* Cl-doped amorphous In-Zn-O (one Cl_O, In:Zn = 1:3), O site originally coordinated by Zn (2.02 Å) and three In (2.11, 2.11, 2.45 Å), EF at the CBM, referenced to ½Cl2 and ½O2: HSE06 (relaxed in HSE06) (remark: a learned potential made the glass; not checked against measurements; one site in one model) charged-state formation energy (q = +1) 1.83 eV
* amorphous TaC with one added Si atom, optimized from starting points in the largest free-volume pockets, avg. over sites: PBEsol on r2SCAN geometries (remark: not checked against measurements; a learned potential made the glass; the glass settled further at some sites) formation energy in the Si-rich limit (bulk Si reference) -0.44 eV